At the r²SCAN level, the CoCu (01-12) surface in #166 shows a surface energy of 1.95 J/m². According to r²SCAN, the FeMn3Si4 (0001) surface in #146 has a surface energy of 2.06 J/m². According to r2SCAN+rVV10, the Ge2O7Sc2 (001) surface in #11 (remark: perhaps lowered by a distortion) has a surface energy of 1.13 J/m². According to HSE06, Ba3O7Sr4 in #166 has a calculated least direct gap of 4.05 eV and a calculated band gap with spin-orbit coupling of 3.99 eV. At the the study of a defect (r2SCAN+rVV10, against HSE06's band edges, with one trapped carrier's self-interaction removed) level, the point defect As_Se in ordered CdSe0.8S0.2 in #156 shows a defect's formation energy in mid-gap, under the growth that favours it of 1.03 eV. At the PBEsol level, Co2Ni13 in #2 shows a density of 9.39 g/cm³, an energy above competing phases of 4 meV/atom and a states at Fermi level of 1.34 per eV per atom. According to r²SCAN, the GeSY2 (100) surface in #141 has a surface energy of 0.79 J/m². At the r²SCAN level, HfZn3 in #194 shows a volume of 15.6 Å³ per atom.